First-principles data

| Formula | Space group | Functional | Remark | Heat of formation [eV/atom] | experiment |
|---|---|---|---|---|---|
| B3 MgS | - | PBEsol | - | -1.42 | MgS (Fm-3m): formation enthalpy -346 kJ/mol (298.15 K) |
| Ag-In-Sn compound AgInSn | Ima2, no. 46 | HSE06 | doubtful: it includes the strain energy of another functional's geometry | 0.01 | - |
| Pb2CaAsBr2Cl | P4/mmm, no. 123 | r²SCAN | - | -1.23 | - |
| Rb2LiLuF6 (rubidium lithium lutetium fluoride) | Fm-3m, no. 225 | PBEsol | - | -3.34 | - |